Simulation summary

We ran r²SCAN on Ga on Ti's site next to a vacancy of O in rutile TiO2 in P42/mnm (charge +1) (remark: such values missed their lab check, which had only other elements) and found that its initial-state chemical shift of the titanium 2p binding energy for one atom 2.6 Å from the centre of the defect, referenced to the perfect lattice is -0.36 eV, its initial-state chemical shift of the titanium 2p binding energy for one atom 3.1 Å from the centre of the defect, referenced to the perfect lattice is -0.47 eV, its initial-state chemical shift of the titanium 2p binding energy for one atom 3.7 Å from the centre of the defect, referenced to the perfect lattice is -0.07 eV and its initial-state chemical shift of the titanium 2p binding energy for one atom 4.6 Å from the centre of the defect, referenced to the perfect lattice is 0.11 eV.